DFT results

SrLuCuSe3 (Cmcm); r2SCAN meta-GGA; density 6.56 g/cm³; energy above competing phases -31 meV/atom; cohesive energy 4.69 eV/atom